Simulation summary

DFT (r2SCAN) predicts that calcium replacing hafnium next to a copper interstitial defect (Ca_Hf–Cu_i) in monoclinic HfO2 (q = +1) (remark: such values missed their lab check) has an O 1s BE(defective) − BE(pristine), initial state only, single atom, higher-valued of 2 kinds of site at 2.8 Å from the defect centre of 1.57 eV, a ΔEB(O 1s) w.r.t. perfect bulk (initial-state approx., 1 atom, 3.2 Å from defect center) of -0.17 eV, a ΔEB(O 1s) w.r.t. perfect bulk (initial-state approx., 1 atom, 3.3 Å from defect center) of -0.34 eV, a ΔEB(O 1s) w.r.t. perfect bulk (initial-state approx., 1 atom, 3.6 Å from defect center) of 0.36 eV, a ΔEB(O 1s) w.r.t. perfect bulk (initial-state approx., 1 atom, 4.1 Å from defect center) of 0.36 eV and a ΔEB(O 1s) w.r.t. perfect bulk (initial-state approx., 1 atom, 5.4 Å from defect center) of 0.48 eV.